Relaxed structures from a DFT study of Ca on B's site at the coherent twin boundary on (111) in BP (F-43m); a rotation twin

They can include metastable forms, forms that only their symmetry keeps from distorting, and reference structures, such as a clean host or a free molecule. Many lattices were held, and may come from another functional. Learned potentials proposed many of the starting structures, and made any amorphous part.

A periodic cell with the fault and a point defect at one site (167 B, 1 Ca and 168 P atoms, charge -1), relaxed in r2SCAN:
336
Lattice="9.6139 -5.5506 0 0 11.1011 0 0 0 36.678" pbc="T T T"
Ca 0.01 0.356 0.553
P 8.002 -2.79 1.938
P 3.209 -0.001 1.928
P 6.411 -0.006 1.936
P 1.611 2.76 1.938
P 4.812 2.769 1.935
P 8.012 2.764 1.933
P 0 5.542 1.933
P 3.203 5.544 1.936
P 6.404 5.549 1.928
P 1.602 8.314 1.933
P 4.802 8.32 1.935
B 4.808 -0.934 2.597
B 8.015 -0.933 2.597
B 3.211 1.842 2.602
B 6.411 1.842 2.602
B 1.599 4.618 2.597
B 4.806 4.617 2.598
B 0 7.393 2.6
B 3.203 7.393 2.602
B 6.403 7.392 2.602
B 0 1.909 2.703
B 7.942 4.577 2.663
B 1.671 10.128 2.664
P 9.613 5.515 2.956
P 4.809 -0.939 4.572
P 8.014 -0.934 4.572
P 3.209 1.841 4.573
P 6.404 1.839 4.574
P -0.001 1.887 4.645
P 1.599 4.617 4.572
P 4.804 4.611 4.573
P 7.961 4.585 4.629
P 0 7.385 4.571
P 3.209 7.39 4.574
P 6.404 7.391 4.573
P 1.651 10.136 4.629
B 6.412 -1.858 5.222
B 4.808 0.91 5.225
B 8.008 0.915 5.223
B 3.201 3.692 5.222
B 1.606 6.466 5.223
B 4.805 6.461 5.225
B -0.001 9.221 5.246
B 1.62 0.919 5.251
B 0 3.728 5.275
B 6.371 3.669 5.275
B 7.993 6.47 5.251
B 3.242 9.219 5.275
P 6.411 -1.86 7.188
P 1.609 0.917 7.201
P 4.806 0.913 7.19
P 8.01 0.916 7.188
P 0 3.711 7.214
P 3.203 3.691 7.188
P 6.391 3.681 7.214
P 1.603 6.467 7.188
P 4.807 6.464 7.19
P 8.003 6.468 7.201
P -0.001 9.233 7.198
P 3.222 9.231 7.214
B 6.409 -0.01 7.844
B 3.204 5.541 7.844
B 0 11.091 7.845
B 8.012 -2.779 7.852
B 3.21 -0.014 7.854
B 1.602 2.772 7.852
B 4.796 2.76 7.861
B 8.005 2.763 7.852
B 6.403 5.537 7.854
B 0 5.553 7.861
B 1.608 8.314 7.852
B 4.817 8.311 7.861
P 8.011 -2.781 9.833
P 3.207 -0.01 9.834
P 6.409 -0.008 9.83
P 1.602 2.769 9.833
P 4.8 2.764 9.838
P 8.009 2.766 9.833
P 0 5.55 9.837
P 3.204 5.542 9.83
P 6.406 5.541 9.834
P 1.604 8.316 9.833
P 4.813 8.314 9.838
P 0 11.092 9.829
B 6.411 -1.857 10.494
B 1.602 0.917 10.489
B 4.807 0.915 10.494
B 8.009 0.918 10.493
B 0 3.696 10.491
B 3.202 3.694 10.494
B 6.406 3.691 10.491
B 1.604 6.469 10.493
B 4.806 6.466 10.494
B 8.011 6.468 10.489
B 0 9.242 10.489
B 3.207 9.241 10.491
P 6.41 -1.856 12.447
P 1.602 0.918 12.444
P 4.807 0.917 12.447
P 8.01 0.919 12.447
P 0 3.695 12.446
P 3.203 3.695 12.447
P 6.408 3.693 12.446
P 1.603 6.47 12.447
P 4.806 6.468 12.447
P 8.011 6.469 12.444
P 0 9.244 12.444
P 3.205 9.244 12.446
B 4.807 -0.932 13.099
B 8.011 -0.931 13.099
B 0 1.844 13.097
B 3.204 1.844 13.097
B 6.408 1.844 13.099
B 1.601 4.62 13.099
B 4.806 4.619 13.099
B 8.011 4.619 13.096
B -0.001 7.395 13.097
B 3.205 7.395 13.099
B 6.409 7.394 13.097
B 1.602 10.17 13.096
P 4.806 -0.93 15.056
P 8.011 -0.93 15.056
P -0.001 1.845 15.054
P 3.204 1.845 15.055
P 6.408 1.846 15.056
P 1.602 4.621 15.056
P 4.806 4.621 15.056
P 8.011 4.621 15.054
P -0.001 7.396 15.055
P 3.204 7.396 15.056
P 6.409 7.396 15.055
P 1.601 10.172 15.054
B 8.011 -2.78 15.707
B 3.204 -0.005 15.707
B 6.408 -0.004 15.708
B 1.601 2.771 15.707
B 4.806 2.771 15.708
B 8.011 2.771 15.707
B -0.001 5.546 15.708
B 3.204 5.546 15.708
B 6.409 5.546 15.707
B 1.602 8.322 15.707
B 4.806 8.321 15.708
B -0.001 11.097 15.707
P 8.011 -2.778 17.665
P 3.204 -0.002 17.665
P 6.408 -0.002 17.665
P 1.601 2.773 17.665
P 4.806 2.773 17.665
P 8.011 2.773 17.665
P -0.001 5.548 17.665
P 3.204 5.548 17.665
P 6.409 5.548 17.665
P 1.601 8.323 17.665
P 4.806 8.323 17.665
P -0.001 11.099 17.664
B 6.408 -1.852 18.317
B 9.613 -1.852 18.317
B 1.601 0.923 18.316
B 4.806 0.923 18.317
B 8.01 0.923 18.317
B 3.204 3.698 18.317
B 6.408 3.698 18.317
B 1.602 6.474 18.317
B 4.806 6.473 18.317
B 8.011 6.473 18.317
B -0.001 9.249 18.317
B 3.204 9.249 18.317
P 8.011 -4.626 20.275
P 3.204 -1.85 20.275
P 6.408 -1.85 20.274
P 1.602 0.925 20.274
P 4.806 0.925 20.275
P 8.011 0.925 20.274
P -0.001 3.7 20.275
P 3.204 3.7 20.274
P 6.408 3.7 20.275
P 1.602 6.475 20.274
P 4.806 6.476 20.275
P -0.001 9.251 20.274
B 6.408 -3.7 20.926
B 1.601 -0.925 20.926
B 4.806 -0.925 20.926
B 8.011 -0.925 20.926
B -0.001 1.85 20.926
B 3.204 1.85 20.926
B 6.408 1.85 20.926
B 1.601 4.626 20.926
B 4.806 4.626 20.926
B 8.011 4.626 20.926
B -0.001 7.401 20.925
B 3.204 7.401 20.926
P 6.409 -3.698 22.884
P 1.602 -0.923 22.884
P 4.806 -0.923 22.884
P 8.011 -0.923 22.884
P -0.001 1.853 22.884
P 3.204 1.853 22.884
P 6.409 1.853 22.884
P 1.602 4.628 22.884
P 4.807 4.628 22.884
P 8.011 4.628 22.884
P -0.001 7.403 22.883
P 3.204 7.403 22.884
B 4.806 -2.773 23.535
B 8.011 -2.773 23.536
B -0.001 0.003 23.536
B 3.204 0.003 23.535
B 6.409 0.003 23.535
B 1.602 2.778 23.535
B 4.806 2.778 23.535
B 8.012 2.777 23.535
B -0.001 5.553 23.535
B 3.204 5.553 23.535
B 6.409 5.554 23.535
B 1.601 8.328 23.535
P 4.806 -2.77 25.492
P 8.011 -2.77 25.493
P 0 0.005 25.493
P 3.204 0.007 25.492
P 6.409 0.005 25.492
P 1.603 2.781 25.493
P 4.808 2.781 25.492
P 8.013 2.78 25.491
P 0 5.556 25.492
P 3.204 5.556 25.492
P 6.41 5.557 25.492
P 1.601 8.331 25.491
B 8.011 -4.62 26.146
B 3.201 -1.843 26.14
B 6.408 -1.844 26.145
B 1.602 0.931 26.146
B 4.807 0.93 26.145
B 8.011 0.93 26.146
B 0 3.706 26.143
B 3.205 3.707 26.145
B 6.412 3.707 26.141
B 1.602 6.481 26.146
B 4.806 6.481 26.145
B 0 9.256 26.146
P 8.011 -4.617 28.129
P 3.199 -1.84 28.119
P 6.406 -1.841 28.126
P 1.603 0.933 28.129
P 4.809 0.934 28.127
P 8.012 0.931 28.128
P 0 3.708 28.124
P 3.208 3.709 28.126
P 6.414 3.71 28.119
P 1.602 6.481 28.128
P 4.805 6.485 28.127
P 0 9.257 28.129
B 4.796 -2.762 28.773
B 8.01 -2.765 28.781
B 0 0.007 28.787
B 3.206 0.008 28.781
B 6.41 0.008 28.787
B 1.603 2.786 28.781
B 4.818 2.789 28.773
B 8.012 2.781 28.783
B 0 5.554 28.783
B 3.205 5.558 28.787
B 6.408 5.558 28.782
B 1.602 8.332 28.783
P 4.791 -2.758 30.724
P 8.006 -2.764 30.736
P 0 0.007 30.746
P 3.208 0.013 30.738
P 6.41 0.008 30.747
P 1.609 2.787 30.736
P 4.824 2.793 30.723
P 8.014 2.78 30.741
P 0 5.554 30.74
P 3.205 5.559 30.747
P 6.406 5.564 30.739
P 1.6 8.331 30.74
B 6.382 -3.675 31.357
B 1.606 -0.921 31.392
B 4.805 -0.915 31.395
B 8.012 -0.918 31.398
B 0 1.864 31.385
B 3.233 1.876 31.356
B 6.414 1.859 31.396
B 1.603 4.633 31.398
B 4.81 4.636 31.395
B 8.009 4.63 31.393
B 0 7.398 31.389
B 3.201 7.41 31.396
P 6.383 -3.677 33.301
P 0 1.857 33.342
P 3.233 1.874 33.299
P 0.001 7.406 33.348
P 1.604 -0.921 33.353
P 4.807 -0.916 33.362
P 8.012 -0.918 33.364
P 6.415 1.857 33.363
P 1.603 4.632 33.364
P 4.808 4.635 33.362
P 8.011 4.629 33.353
P 3.2 7.408 33.363
B 7.966 -4.598 33.911
B 1.649 0.953 33.907
B 3.205 -1.844 34.018
B 6.407 -1.841 34.013
B 4.814 0.935 34.012
B 8.016 0.93 34.02
B 0.001 3.702 34.012
B 3.209 3.709 34.013
B 6.41 3.707 34.018
B 1.599 6.481 34.02
B 4.801 6.486 34.012
B 0.001 9.245 34.006
P 1.891 1.051 35.792
P 7.732 6.597 35.799
P 6.395 -1.82 35.993
P 4.853 0.928 35.991
P 8.01 0.909 35.993
P 0 3.69 35.979
P 3.221 3.731 35.992
P 6.411 3.697 35.988
P 1.605 6.46 35.993
P 4.762 6.479 35.991
P 0 9.166 35.954
P 3.204 9.248 35.987
B 4.805 -2.774 36.642
B 7.971 -2.753 36.617
B 3.279 0.003 36.624
B 6.424 0.008 36.64
B 8.012 2.744 36.634
B 1.644 2.799 36.617
B 4.81 2.776 36.642
B 0.001 5.543 36.641
B 3.192 5.559 36.64
B 6.336 5.554 36.624
B 1.603 8.294 36.634

A periodic cell with the fault and a point defect at one site (167 B, 1 Ca and 168 P atoms, charge -1), relaxed in r2SCAN:
336
Lattice="9.6139 -5.5506 0 0 11.1011 0 0 0 36.678" pbc="T T T"
Ca 0.45 0.509 0.092
P 7.999 -2.795 1.937
P 3.191 -0.007 1.947
P 6.406 -0.012 1.941
P 9.604 -0.011 1.939
P 1.604 2.76 1.944
P 4.811 2.77 1.941
P 7.997 2.758 1.945
P 3.195 5.545 1.941
P 6.387 5.536 1.945
P 1.595 8.312 1.941
P 4.797 8.317 1.939
P 9.545 5.474 2.416
B 4.798 -0.939 2.599
B 8.005 -0.942 2.601
B 3.207 1.842 2.599
B 6.403 1.832 2.606
B 9.605 1.84 2.6
B 1.588 4.617 2.599
B 4.791 4.617 2.607
B 3.194 7.391 2.605
B 6.397 7.386 2.599
B 9.596 -3.7 2.666
B 7.912 4.56 2.696
B 1.62 10.134 2.676
P 9.604 -3.683 4.602
P 4.798 -0.941 4.571
P 8.006 -0.939 4.57
P 3.197 1.838 4.567
P 6.396 1.835 4.575
P 9.604 1.836 4.567
P 1.59 4.613 4.57
P 4.793 4.61 4.576
P 7.948 4.582 4.626
P 3.199 7.39 4.573
P 6.398 7.388 4.566
P 1.627 10.14 4.612
B 6.402 -1.863 5.222
B 1.598 0.912 5.228
B 4.797 0.909 5.224
B 8.002 0.911 5.223
B 3.192 3.688 5.224
B 9.6 3.681 5.232
B 1.595 6.464 5.222
B 4.797 6.461 5.225
B 7.995 6.461 5.23
B 9.605 -1.846 5.256
B 6.368 3.669 5.276
B 3.216 9.226 5.263
P 6.401 -1.863 7.185
P 9.605 -1.85 7.202
P 1.596 0.913 7.187
P 4.796 0.911 7.188
P 8.003 0.913 7.186
P 3.193 3.687 7.188
P 6.382 3.677 7.213
P 9.604 3.685 7.189
P 1.594 6.464 7.185
P 4.799 6.463 7.188
P 7.999 6.464 7.188
P 3.209 9.231 7.205
B 8.003 -2.785 7.845
B 3.198 -0.015 7.846
B 6.401 -0.013 7.841
B 1.592 2.765 7.846
B 7.999 2.761 7.847
B 3.196 5.538 7.842
B 6.397 5.536 7.848
B 9.605 5.538 7.84
B 1.596 8.312 7.846
B 9.606 -0.005 7.852
B 4.787 2.757 7.86
B 4.806 8.309 7.855
P 8.004 -2.784 9.827
P 3.198 -0.011 9.828
P 6.402 -0.01 9.826
P 9.607 -0.006 9.831
P 1.595 2.766 9.828
P 4.794 2.762 9.835
P 8.004 2.764 9.829
P 3.198 5.54 9.826
P 6.401 5.54 9.829
P 9.607 5.54 9.824
P 1.596 8.314 9.828
P 4.805 8.313 9.833
B 6.404 -1.859 10.489
B 9.607 -1.859 10.486
B 1.595 0.915 10.485
B 4.8 0.913 10.49
B 8.004 0.915 10.488
B 3.196 3.691 10.49
B 6.401 3.689 10.487
B 9.607 3.69 10.485
B 1.597 6.466 10.488
B 4.8 6.464 10.489
B 8.005 6.466 10.485
B 3.199 9.24 10.486
P 6.405 -1.858 12.443
P 9.608 -1.858 12.442
P 1.597 0.917 12.441
P 4.802 0.916 12.444
P 8.006 0.917 12.443
P 3.198 3.693 12.444
P 6.404 3.692 12.442
P 9.609 3.692 12.441
P 1.598 6.468 12.443
P 4.801 6.467 12.443
P 8.007 6.468 12.441
P 3.2 9.243 12.442
B 9.609 -3.708 13.094
B 4.802 -0.934 13.096
B 8.007 -0.933 13.096
B 3.199 1.842 13.094
B 6.404 1.842 13.096
B 9.609 1.843 13.094
B 1.597 4.618 13.096
B 4.802 4.617 13.096
B 8.007 4.618 13.094
B 3.2 7.393 13.095
B 6.404 7.393 13.094
B 1.597 10.168 13.094
P 9.61 -3.706 15.052
P 4.803 -0.931 15.053
P 8.008 -0.931 15.053
P 3.201 1.844 15.053
P 6.405 1.844 15.053
P 9.61 1.845 15.052
P 1.598 4.62 15.053
P 4.803 4.619 15.053
P 8.008 4.62 15.052
P 3.201 7.395 15.053
P 6.406 7.395 15.052
P 1.599 10.17 15.052
B 8.008 -2.781 15.705
B 3.201 -0.005 15.705
B 6.406 -0.005 15.706
B 9.61 -0.005 15.706
B 1.599 2.77 15.705
B 4.803 2.77 15.706
B 8.008 2.77 15.705
B 3.201 5.545 15.706
B 6.406 5.545 15.705
B 9.61 5.545 15.705
B 1.599 8.321 15.705
B 4.804 8.32 15.706
P 8.009 -2.778 17.664
P 3.202 -0.003 17.663
P 6.407 -0.003 17.664
P 9.611 -0.003 17.664
P 1.6 2.772 17.664
P 4.805 2.772 17.664
P 8.009 2.772 17.663
P 3.202 5.547 17.664
P 6.407 5.547 17.664
P 9.612 5.548 17.663
P 1.6 8.323 17.663
P 4.805 8.322 17.664
B 6.407 -1.853 18.316
B 9.612 -1.853 18.316
B 1.6 0.922 18.316
B 4.805 0.922 18.316
B 8.009 0.922 18.316
B 3.202 3.698 18.316
B 6.407 3.698 18.316
B 9.612 3.698 18.316
B 1.6 6.473 18.316
B 4.805 6.473 18.316
B 8.01 6.473 18.316
B 3.203 9.248 18.316
P 8.011 -4.626 20.274
P 3.204 -1.85 20.274
P 6.408 -1.85 20.274
P 9.613 -1.85 20.274
P 1.601 0.925 20.274
P 4.806 0.925 20.274
P 8.011 0.925 20.274
P 3.204 3.7 20.274
P 6.408 3.7 20.275
P 1.601 6.475 20.274
P 4.806 6.475 20.274
P -0.001 9.251 20.274
B 6.408 -3.7 20.926
B 1.602 -0.925 20.927
B 4.806 -0.925 20.926
B 8.011 -0.925 20.926
B -0.001 1.85 20.927
B 3.204 1.85 20.926
B 6.408 1.85 20.926
B 1.601 4.626 20.926
B 4.806 4.626 20.926
B 8.011 4.626 20.926
B -0.001 7.401 20.925
B 3.204 7.401 20.926
P 6.41 -3.697 22.884
P 1.603 -0.922 22.885
P 4.807 -0.922 22.885
P 8.012 -0.922 22.885
P 0 1.853 22.886
P 3.205 1.853 22.885
P 6.41 1.853 22.885
P 1.603 4.628 22.885
P 4.808 4.629 22.885
P 8.012 4.628 22.885
P 0.001 7.403 22.884
P 3.205 7.403 22.885
B 4.808 -2.772 23.536
B 8.012 -2.772 23.536
B 0.001 0.003 23.537
B 3.205 0.004 23.537
B 6.41 0.003 23.536
B 1.603 2.778 23.537
B 4.808 2.779 23.537
B 8.013 2.778 23.536
B 0.001 5.554 23.536
B 3.205 5.554 23.537
B 6.41 5.555 23.536
B 1.602 8.329 23.536
P 4.809 -2.769 25.494
P 8.013 -2.769 25.494
P 0.002 0.006 25.496
P 3.207 0.006 25.494
P 6.412 0.006 25.494
P 1.605 2.781 25.495
P 4.81 2.782 25.494
P 8.015 2.781 25.493
P 0.002 5.556 25.494
P 3.207 5.556 25.494
P 6.412 5.558 25.493
P 1.604 8.331 25.493
B 8.015 -4.618 26.148
B 3.205 -1.844 26.143
B 6.411 -1.843 26.147
B 1.605 0.931 26.149
B 4.81 0.931 26.147
B 8.014 0.931 26.147
B 0.002 3.706 26.145
B 3.207 3.707 26.147
B 6.415 3.709 26.142
B 1.605 6.481 26.148
B 4.809 6.482 26.147
B 0.003 9.257 26.148
P 8.017 -4.616 28.132
P 3.205 -1.841 28.123
P 6.411 -1.841 28.13
P 1.607 0.934 28.133
P 4.813 0.935 28.13
P 8.016 0.933 28.131
P 0.003 3.708 28.126
P 3.211 3.71 28.13
P 6.421 3.713 28.121
P 1.606 6.483 28.131
P 4.81 6.485 28.13
P 0.005 9.259 28.132
B 4.803 -2.763 28.779
B 8.015 -2.764 28.786
B 0.005 0.009 28.792
B 3.21 0.007 28.785
B 6.414 0.009 28.789
B 1.605 2.787 28.785
B 4.825 2.792 28.774
B 8.018 2.784 28.786
B 0.004 5.555 28.784
B 3.209 5.56 28.789
B 6.415 5.561 28.785
B 1.607 8.334 28.787
P 4.801 -2.759 30.732
P 8.013 -2.763 30.744
P 3.215 0.015 30.741
P 6.416 0.01 30.75
P 1.613 2.787 30.741
P 4.832 2.796 30.723
P 8.021 2.784 30.744
P 0.006 5.555 30.74
P 3.211 5.561 30.75
P 6.415 5.566 30.743
P 1.607 8.334 30.746
P 0.005 0.009 30.753
B 3.242 1.879 31.344
B 6.394 -3.677 31.374
B 1.611 -0.916 31.401
B 4.811 -0.914 31.398
B 8.018 -0.915 31.402
B 0.004 1.863 31.398
B 6.422 1.863 31.396
B 1.608 4.635 31.399
B 4.819 4.64 31.394
B 8.015 4.633 31.402
B 0.007 7.397 31.389
B 3.208 7.413 31.401
P 6.392 -3.678 33.324
P 3.241 1.876 33.294
P 0.007 7.402 33.347
P 9.603 -3.691 33.362
P 1.602 -0.925 33.365
P 4.817 -0.915 33.364
P 8.017 -0.915 33.37
P 6.426 1.859 33.362
P 1.612 4.639 33.363
P 4.819 4.644 33.36
P 8.015 4.632 33.366
P 3.206 7.412 33.37
B 1.625 0.945 33.913
B 3.211 -1.838 34.023
B 6.414 -1.84 34.021
B 4.834 0.931 34.006
B 8.025 0.933 34.025
B 0.009 3.708 34.017
B 3.222 3.728 34.003
B 6.415 3.708 34.024
B 1.605 6.485 34.024
B 4.808 6.492 34.021
B 7.964 6.5 33.966
B 0.002 9.23 34.007
P 2.414 1.38 35.622
P 7.773 6.555 35.884
P 6.407 -1.813 35.997
P 4.881 0.928 35.997
P 8.026 0.922 36
P 0 3.7 35.983
P 6.42 3.705 35.997
P 3.254 3.773 35.991
P 1.615 6.464 35.999
P 4.777 6.496 36
P 0.004 9.164 35.956
P 3.203 9.249 35.991
B 4.814 -2.76 36.647
B 7.973 -2.759 36.63
B 8.016 2.762 36.648
B 1.663 2.874 36.641
B 6.336 5.548 36.649
B 0.009 5.55 36.648
B 3.21 5.591 36.65
B 1.603 8.294 36.64
B 3.294 -0.015 36.655
B 6.452 0.01 36.65
B 4.831 2.786 36.654

A periodic cell with the fault and a point defect at one site (167 B, 1 Ca and 168 P atoms, charge -1), relaxed in r2SCAN:
336
Lattice="9.6139 -5.5506 0 0 11.1011 0 0 0 36.678" pbc="T T T"
Ca 8.95 5.677 0.098
P 4.813 -2.772 1.943
P 8.028 -2.786 1.948
P 3.23 -0.007 1.946
P 6.424 0.001 1.942
P 1.622 2.773 1.942
P 4.825 2.769 1.941
P 8.038 2.772 1.939
P 0.016 5.543 1.94
P 3.217 5.542 1.942
P 6.425 5.557 1.945
P 1.629 8.311 1.946
P 0.103 -0.024 2.423
B 6.418 -3.697 2.601
B 4.829 -0.924 2.607
B 8.031 -0.928 2.601
B 3.222 1.844 2.602
B 6.431 1.851 2.603
B 1.62 4.619 2.607
B 4.825 4.614 2.6
B 0.022 7.394 2.601
B 3.224 7.388 2.608
B 1.712 -0.982 2.698
B 0.031 1.885 2.678
B 8.023 4.607 2.668
P 6.426 -3.703 4.569
P 1.674 -0.961 4.627
P 4.829 -0.932 4.577
P 8.031 -0.928 4.573
P 3.224 1.846 4.569
P 6.427 1.849 4.572
P 0.021 1.887 4.613
P 1.617 4.623 4.575
P 4.826 4.618 4.572
P 8.003 4.606 4.604
P 0.02 7.395 4.568
P 3.227 7.393 4.578
B 8.028 -4.625 5.23
B 6.43 -1.853 5.226
B 1.629 0.92 5.234
B 4.826 0.92 5.225
B 8.029 0.923 5.223
B 3.221 3.696 5.224
B 1.622 6.472 5.227
B 4.827 6.468 5.226
B 0.024 9.241 5.232
B 3.254 -1.873 5.278
B 0.018 3.72 5.265
B 6.413 3.688 5.258
P 8.027 -4.628 7.189
P 3.24 -1.865 7.214
P 6.428 -1.855 7.189
P 1.623 0.922 7.191
P 4.823 0.921 7.188
P 8.028 0.922 7.187
P 0.017 3.712 7.207
P 3.221 3.696 7.187
P 6.415 3.69 7.203
P 1.619 6.473 7.189
P 4.826 6.47 7.189
P 0.018 9.244 7.19
B 8.029 -2.776 7.848
B 0.017 -0.004 7.841
B 3.225 -0.007 7.849
B 6.426 -0.004 7.843
B 1.618 2.774 7.847
B 8.025 2.77 7.847
B 3.221 5.546 7.843
B 6.425 5.544 7.847
B 1.623 8.32 7.849
B 4.834 -2.786 7.861
B 4.817 2.768 7.854
B 0.016 5.556 7.857
P 4.826 -2.782 9.837
P 8.025 -2.778 9.83
P 0.013 -0.003 9.826
P 3.219 -0.004 9.83
P 6.423 -0.003 9.828
P 1.616 2.773 9.829
P 4.817 2.77 9.833
P 8.024 2.771 9.829
P 3.218 5.547 9.828
P 6.422 5.547 9.83
P 0.013 5.552 9.834
P 1.616 8.322 9.831
B 8.025 -4.629 10.487
B 3.219 -1.855 10.489
B 6.424 -1.853 10.491
B 1.615 0.922 10.487
B 4.82 0.921 10.49
B 8.023 0.923 10.49
B 0.013 3.699 10.488
B 3.216 3.698 10.49
B 6.421 3.696 10.488
B 1.616 6.473 10.491
B 4.82 6.47 10.491
B 0.012 9.248 10.487
P 8.022 -4.628 12.443
P 3.215 -1.853 12.444
P 6.42 -1.852 12.445
P 1.612 0.922 12.442
P 4.817 0.922 12.444
P 8.021 0.923 12.445
P 0.01 3.698 12.443
P 3.214 3.698 12.444
P 6.419 3.698 12.443
P 1.613 6.473 12.445
P 4.817 6.472 12.445
P 0.01 9.249 12.442
B 6.419 -3.703 13.096
B 1.612 -0.928 13.095
B 4.817 -0.928 13.097
B 8.022 -0.927 13.097
B 0.009 1.848 13.096
B 3.214 1.848 13.096
B 6.418 1.848 13.097
B 1.612 4.623 13.097
B 4.816 4.622 13.098
B 8.021 4.623 13.096
B 0.009 7.399 13.096
B 3.215 7.398 13.097
P 6.416 -3.702 15.054
P 1.609 -0.927 15.054
P 4.814 -0.927 15.055
P 8.019 -0.926 15.055
P 0.007 1.849 15.054
P 3.211 1.849 15.054
P 6.416 1.849 15.055
P 1.609 4.624 15.055
P 4.814 4.624 15.055
P 8.018 4.624 15.054
P 0.007 7.399 15.054
P 3.212 7.399 15.055
B 4.813 -2.777 15.707
B 8.018 -2.777 15.707
B 0.006 -0.001 15.706
B 3.21 -0.001 15.707
B 6.415 -0.001 15.707
B 1.608 2.774 15.707
B 4.813 2.774 15.707
B 8.018 2.774 15.707
B 0.006 5.549 15.707
B 3.211 5.549 15.707
B 6.415 5.549 15.707
B 1.608 8.325 15.707
P 4.811 -2.776 17.665
P 8.015 -2.776 17.665
P 0.003 0 17.665
P 3.208 0 17.665
P 6.413 0 17.665
P 1.606 2.775 17.665
P 4.81 2.775 17.665
P 8.015 2.775 17.665
P 0.003 5.55 17.665
P 3.208 5.55 17.665
P 6.413 5.55 17.665
P 1.606 8.325 17.665
B 8.015 -4.626 18.317
B 3.207 -1.85 18.317
B 6.412 -1.85 18.317
B 1.605 0.925 18.317
B 4.81 0.925 18.317
B 8.014 0.925 18.317
B 0.003 3.7 18.317
B 3.208 3.7 18.317
B 6.412 3.7 18.317
B 1.605 6.475 18.317
B 4.81 6.475 18.317
B 0.003 9.251 18.317
P 8.012 -4.625 20.276
P 3.205 -1.85 20.276
P 6.41 -1.85 20.276
P 1.603 0.926 20.276
P 4.808 0.926 20.276
P 8.012 0.925 20.276
P 0.001 3.701 20.276
P 3.205 3.701 20.276
P 6.41 3.701 20.276
P 1.603 6.476 20.276
P 4.808 6.476 20.276
P 0.001 9.251 20.276
B 6.409 -3.7 20.928
B 1.602 -0.925 20.928
B 4.807 -0.925 20.928
B 8.012 -0.925 20.928
B 0 1.851 20.928
B 3.205 1.851 20.927
B 6.409 1.851 20.928
B 1.603 4.626 20.928
B 4.807 4.626 20.928
B 8.012 4.626 20.928
B 0 7.401 20.927
B 3.205 7.401 20.928
P 6.407 -3.7 22.886
P 9.612 -3.7 22.887
P 1.6 -0.924 22.886
P 4.805 -0.924 22.886
P 8.01 -0.925 22.887
P 3.203 1.851 22.885
P 6.407 1.851 22.886
P 9.612 1.851 22.885
P 1.6 4.626 22.886
P 4.805 4.626 22.887
P 8.01 4.626 22.887
P 3.202 7.401 22.887
B 9.611 -5.55 23.539
B 4.804 -2.775 23.538
B 8.009 -2.775 23.538
B 3.202 0.002 23.537
B 6.407 0.001 23.538
B 9.611 0.001 23.538
B 1.601 2.776 23.537
B 4.804 2.776 23.538
B 8.009 2.776 23.537
B 3.202 5.551 23.538
B 6.407 5.552 23.538
B 1.599 8.326 23.537
P 8.007 -2.776 25.496
P 3.199 0.002 25.494
P 6.405 0 25.496
P 9.61 0 25.495
P 1.599 2.775 25.495
P 4.803 2.775 25.496
P 8.007 2.775 25.495
P 3.2 5.551 25.496
P 6.405 5.551 25.496
P 9.609 5.551 25.497
P 1.596 8.326 25.494
P 4.801 8.327 25.496
B 9.61 -1.852 26.145
B 6.404 -1.849 26.148
B 1.597 0.926 26.15
B 4.802 0.925 26.149
B 8.007 0.924 26.148
B 3.2 3.701 26.149
B 6.405 3.7 26.146
B 9.608 3.701 26.15
B 1.598 6.476 26.148
B 4.801 6.476 26.149
B 3.196 9.253 26.143
B 8.006 6.476 26.151
P 9.608 -1.854 28.125
P 6.4 -1.85 28.131
P 1.595 0.925 28.133
P 4.8 0.925 28.132
P 8.005 0.922 28.132
P 3.199 3.7 28.133
P 6.403 3.699 28.127
P 9.606 3.7 28.133
P 1.595 6.474 28.131
P 4.798 6.476 28.132
P 8.004 6.475 28.135
P 3.191 9.254 28.122
B 8.006 -2.774 28.786
B 3.197 0 28.787
B 6.402 0 28.79
B 9.608 -0.01 28.78
B 1.596 2.775 28.788
B 4.804 2.776 28.785
B 8.003 2.773 28.788
B 3.197 5.55 28.79
B 6.401 5.547 28.786
B 9.607 5.55 28.793
B 1.594 8.325 28.786
B 4.787 8.333 28.775
P 7.997 -2.776 30.742
P 3.196 0.003 30.746
P 9.606 -0.015 30.733
P 1.596 2.774 30.747
P 4.804 2.777 30.742
P 8.003 2.769 30.745
P 6.397 5.553 30.743
P 1.59 8.321 30.744
P 4.78 8.335 30.724
P 6.4 -0.001 30.751
P 3.196 5.549 30.751
P 9.607 5.549 30.754
B 6.37 7.417 31.346
B 9.605 -3.699 31.402
B 4.793 -0.922 31.398
B 8.004 -0.929 31.399
B 6.401 1.849 31.404
B 9.605 1.823 31.375
B 3.208 1.856 31.39
B 1.594 4.621 31.403
B 4.799 4.624 31.4
B 8.003 4.621 31.399
B 3.19 7.402 31.396
B 1.598 10.173 31.403
P 9.607 1.822 33.325
P 3.204 1.853 33.348
P 6.373 7.416 33.295
P 4.795 -0.918 33.364
P 8.001 -0.924 33.365
P 0.004 1.848 33.366
P 6.402 1.848 33.371
P 1.596 4.619 33.371
P 4.794 4.624 33.365
P 8.013 4.609 33.363
P 3.187 7.399 33.361
P 1.599 10.174 33.366
B 7.988 6.482 33.914
B 9.604 -1.854 34.025
B 6.395 -1.833 34.007
B 1.623 0.935 34.008
B 4.797 0.93 34.026
B 8.004 0.921 34.022
B 3.2 3.696 34.026
B 6.403 3.701 34.019
B 1.592 6.466 34.022
B 4.779 6.474 34.005
B 0.007 9.195 33.966
B 3.199 9.249 34.026
P 7.219 -4.155 35.623
P 0.054 9 35.884
P 3.2 -1.846 35.998
P 6.374 -1.791 35.999
P 4.806 0.936 36.001
P 7.985 0.902 35.998
P 1.677 0.968 35.958
P 0.007 3.697 35.993
P 3.212 3.713 36
P 6.413 3.698 35.984
P 1.604 6.437 36.001
P 4.723 6.479 35.992
B 3.217 0.008 36.649
B 9.602 -0.005 36.649
B 8.021 2.731 36.632
B 1.633 2.788 36.642
B 6.298 5.55 36.642
B 4.79 -2.764 36.655
B 7.984 -2.694 36.656
B 6.383 0.028 36.652
B 4.807 2.779 36.65
B 3.171 5.532 36.651
B 1.645 8.26 36.651
